Simulation summary

Formula; Space group; Case; Method; Remark; Result
a-InGaZnO4 (low density, 4.75 g/cc); -; O atom (bonded to 1 In, 1 Ga and 1 Zn at 1.82 to 2.05 Å), defect-free, quenched sample 6; r2SCAN with semicore states; "such values missed their lab check; a learned potential made the glass"; ¹⁷O quadrupole coupling constant (C_Q) 4.37 MHz
m-hafnia; -; carbon interstitial, net spin 1 μB at charge -3 and 0 μB at charge -4, in a metastable form at charge -3; DFT (r2SCAN); "one charge is never the lowest (negative U); the same atoms are lower as another defect"; "offset ΔQ of the potential energy curve minima for charge states -3 and -4 4.01 amu^½ Å; largest atom displacement on changing charge state, -3/-4 0.26 Å"
reaction Al(C2H5)3(g) + SiH4(g) → Al(C2H5)2(SiH3)(g) + C2H6(g); -; -; r2SCAN-D4//ωB97X-D3(BJ); not checked against measurements; reaction enthalpy ΔHr (298 K) -17.0 kJ/mol
diamond-cubic Ge; Fd-3m; In migration by the interstitial mechanism, path: the lowest for long-range travel, charge +1; hybrid DFT (HSE06); "a rival form or path lies close; the same calculation in r2SCAN missed its lab check"; "lowest principal value of the migration dipole tensor, P_saddle − ⟨P_ground⟩ with the ground state averaged over its orientations (positive when it dilates the lattice) -4.0 eV; intermediate principal component of the activation elastic dipole, saddle point minus orientation-averaged ground state (positive if it expands the crystal) 4.3 eV; max. principal value of the migration dipole tensor, transition state minus orientational average of the ground state (> 0 for expansion) 8.0 eV"
bixbyite indium(III) oxide; Ia-3; fluorine interstitial, charge -1, no free-carrier scattering, 1e20 defects/cm³; r2SCAN + T-matrix and Boltzmann transport; "this method missed its lab check on dopants that give free carriers; the defect's scattering is probably a little low"; "average phonon-defect relaxation rate 1/τ at 0.5 THz, force-constant change only 0.030 ns⁻¹; average phonon-defect relaxation rate 1/τ at 1 THz, force-constant change only 0.39 ns⁻¹; average phonon-defect relaxation rate 1/τ at 1.5 THz, force-constant change only 1.6 ns⁻¹; average phonon-defect relaxation rate 1/τ at 2 THz, force-constant change only 4.6 ns⁻¹; average phonon-defect relaxation rate 1/τ at 3 THz, force-constant change only 21 ns⁻¹; average phonon-defect relaxation rate 1/τ at 4 THz, force-constant change only 26 ns⁻¹"
α-In2Se3-type monolayer of In2S3 at the transition state of uniform reversal with its dipole like the polar form's; -; the polar form is taken with its fourfold metal below and sixfold above, in an applied vertical field D/ε0, positive upward, atoms held fixed; DFT-LDA; not checked against measurements; "E(-2 V/nm) − E_polar(-2 V/nm) 66.04 meV per 5-atom cell; E(-1 V/nm) − E_polar(-1 V/nm) 46.60 meV per 5-atom cell; E(-0.4 V/nm) − E_polar(-0.4 V/nm) 34.96 meV per 5-atom cell; E(0 V/nm) − E_polar(0 V/nm) 27.21 meV per 5-atom cell; E(0.4 V/nm) − E_polar(0.4 V/nm) 19.48 meV per 5-atom cell; E(1 V/nm) − E_polar(1 V/nm) 7.9 meV per 5-atom cell"
Zn/Ta co-substituted rutile TiO2 (1 Zn and 2 Ta per 8 f.u., each replacing one Ti); -; lowest arrangement found, stress-free, space group Immm, the ideal rutile cell's axes a ≤ b; DFT-LDA; "the same calculation in r2SCAN+rVV10 missed its lab check; functionals disagree on whether it's polar; undoped rutile TiO2 comes out much too soft"; "ω_soft (E ∥ a) 36 cm⁻¹; ω_soft (E ∥ b) 36 cm⁻¹; soft phonon frequency for polarization along c 102 cm⁻¹; soft-mode fraction of the ionic dielectric constant along a 0.74; relative weight of the soft mode in the phonon part of the permittivity (E ∥ b) 0.74; relative weight of the soft mode in the phonon part of the permittivity (E ∥ c) 0.40"
dysprosia; Ia-3; carbon on the dysprosium site, on the 24d site with 6 O neighbours at a mean 2.28 Å, with the pure elements as reservoirs; rev-vdW-DF2 with HSE06 band edges; "the guest's 4f shell is frozen; not checked against measurements"; "formation energy for EF in the middle of the band gap 8.45 eV; thermodynamically stable charge state at EF = E_VBM + Eg/2 1 e"
zinc-blende GeSi; F-43m; interstitial W, ordered model, neutral, 1e20 defects/cm³; r2SCAN + T-matrix and Boltzmann transport; "this method missed its lab check; the real, disordered material conducts heat much less well"; "lattice thermal conductivity reduction at 300 K 74 %; extra thermal resistivity at T = 300 K 23 m K/kW"
pair of identically oriented InSe monolayers stacked as AbbA BccB; -; under a vertical pressure of 8 GPa, sites lettered from the bottom, anions in capitals; rev-vdW-DF2 with spin-orbit coupling; not checked against measurements; atom-averaged electrostatic potential of the upper layer minus that of the lower layer -1.0 mV
one aluminum atom incorporated substitutionally on the titanium sublattice 1.3 Å beneath the C49-TiSi2(021) surface terminated by silicon; -; axes a < c < b, Al relaxes off the site; rev-vdW-DF2; "this method missed its lab check on pure metals; the real surface would probably be partly covered by its own adatoms"; Al-for-Ti substitution energy vs. solid aluminum and titanium 2.20 eV
reaction [HfCl2(OH)2(H2O)2](aq) ⇌ [HfCl2(OH)3(H2O)]⁻(aq) + H⁺(aq); -; -; ωB97M-V/SMD//B3LYP-D4 with no outer waters and a literature proton hydration energy; "this method missed its lab check; the method's mean absolute error on like measurements is 4.1 log units"; "acid dissociation exponent at 25 °C 2.1; standard Gibbs energy of reaction (ΔrG°) at 25 °C 11.8 kJ/mol"
polar orthorhombic (Pca21) Hf0.5Zr0.5O2 with Al on 12.5% of the cation sites and Ta on 12.5% of the cation sites; -; stress-free, one quasi-random Hf12Zr12Al4Ta4O64 cell, single domain, axis 1 the long one and 3 along the polarization as counted from fluorite; DFT (PBEsol); "not checked against measurements; uncertain, as one strain is very soft; functionals disagree widely"; piezoelectric strain coefficient d33 -14.9 pm/V
amorphous In-Ga-Zn oxide (In:Ga:Zn = 2:1:3); -; "O atom (bonded to 1 In, 1 Ga and 2 Zn; 3.05 Å from the defect) at interstitial H (charge -1; as a hydroxyl; nearest metals Zn at 2.4 Å, Zn at 2.5 Å, In at 2.6 Å, In at 2.6 Å and In at 2.7 Å)"; LAK on r2SCAN geometries; "such values missed their lab check; a learned potential made the glass; metals trap two of the electrons, and in HSE06 such forms are almost never as stable as charge +1; includes a lasting rearrangement of the glass"; ¹⁷O quadrupole coupling constant (C_Q) 3.16 MHz
cleavage of a bond to I in SiI3N(C(CH3)(NCH3))(CH3)* forming SiI2N(C(CH3)(NCH3))(CH3)* and I* on CoSi(100) terminated by a mixed Co/Si layer; -; -; r2SCAN+rVV10//rev-vdW-DF2; "the same calculation in rev-vdW-DF2 missed its lab check; a lower, chelated state may have been missed; the saddle is mainly another motion than the bond's breaking; the slab's lower magnetic state isn't used"; activation barrier relative to the adsorbed reactant 0.19 eV
Al; Fm-3m; Mg-O pair (Mg on Al's site and interstitial O), 108-site supercell, 3.34 Å apart, sharing 2 host neighbours, O beside 4 Al; PBEsol on rescaled r2SCAN geometries; "not checked against measurements; takes r2SCAN's k-mesh correction, which is too large for this functional; may not be converged with the k-mesh"; pair binding energy (positive when binding is favorable) -0.004 eV
gas-phase reaction VO(OMe)3 → VO(OMe)2 + OMe; -; -; a collision-limit estimate on PBE0-D3(BJ); not checked against measurements; "upper bound on log10(k∞/s⁻¹) at 200 °C -17.4; upper bound on log10(k∞/s⁻¹) at 300 °C -10.9; upper bound on log10(k∞/s⁻¹) at 400 °C -6.4"
tungsten disilicide; I4/mmm; C11b structure, in compression along [110], other stresses relaxed; RPBE; -; "σ_true (compression positive) at compressive strain ε = 12% 68.8 GPa; σ_true (compression positive) at compressive strain ε = 14% 80.1 GPa"
gas-phase reaction [GaH2(NH2)]2 → 2 GaH2(NH2); -; -; a collision-limit estimate on ωB97M-V//PBE0-D3(BJ); not checked against measurements; "upper bound on log10(k∞/s⁻¹) at 200 °C -1.0; upper bound on log10(k∞/s⁻¹) at 300 °C 2.6; upper bound on log10(k∞/s⁻¹) at 400 °C 5.0"
SnFI → SnI + F (gas phase); -; -; CCSD(T)//ωB97X-D3(BJ); not checked against measurements; BDE at 0 K 4.97 eV
elementary step SiH2Br* + * → SiH2* + Br* on Mo(321); -; -; harmonic transition-state theory on optB88-vdW//rev-vdW-DF2; the same calculation in rev-vdW-DF2 missed its lab check on barriers; "log10 k_fwd (s⁻¹) at 200 °C 10.9; log10 k_fwd (s⁻¹) at 300 °C 11.2; log10 k_fwd (s⁻¹) at 400 °C 11.4; log₁₀(k_−1/s⁻¹), reverse step, per site with θ = 1 for each reacting adsorbate, T = 300 °C -1.1"
gas-phase reaction SeH(NEtMe) → SeH + NEtMe; -; -; r2SCAN-D4//PBE0-D3(BJ); not checked against measurements; bond-breaking enthalpy at 298 K 180.6 kJ/mol
copper; Fm-3m; freestanding [110]-oriented nanowire, 1.57 nm in diameter,, 43 atoms per repeat; RPBE on rescaled r2SCAN geometries; this method missed its lab check on elements' work functions; electron work function 4.33 eV
the 180° domain wall on (21-30) in wurtzite BeO; -; an IDB* with a kink every 2½ cells, whose step moves those kinks, at +2% biaxial strain across the polar axis; r2SCAN+rVV10; not checked against measurements; "areal energy density of the domain wall 236.2 mJ/m²; Ea for one-step motion of the whole domain wall, per unit area 176.0 mJ/m²; field for barrierless sideways motion of the domain wall as a whole at T = 0 K 31 MV/cm; ΔP between the adjacent domains 237.6 μC/cm²"